Simulation summary

1. Cu3GeO4 (space group Cm): rev-vdW-DF2 ⟨d⟩ from the Cu site to its 4 NNs 2.017 Å
2. MgCu2ZnO4 (space group Pm): PBEsol ⟨d⟩ from the Cu site to its 4 NNs 1.949 Å
3. CuIn5Te8 (space group C2): PBEsol ⟨d⟩ from the Cu site to its 4 NNs 2.565 Å
4. Ba3Cu2As4 (space group C2/m): PBE ⟨d⟩ from the Cu site to its 4 NNs 2.528 Å
5. CuSn2GeO4 (space group Cm): rev-vdW-DF2 ⟨d⟩ from the Cu site to its 4 NNs 2.162 Å
6. CdCu5O6 (space group Cm): PBEsol ⟨d⟩ from the Cu site to its 4 NNs 1.941 Å
7. Sn5CuO6 (space group Pm): r²SCAN+D3(BJ) ⟨d⟩ from the Cu site to its 4 NNs 1.956 Å
8. Mg3CuZn2O6 (space group Cm): PBEsol ⟨d⟩ from the Cu site to its 4 NNs 1.978 Å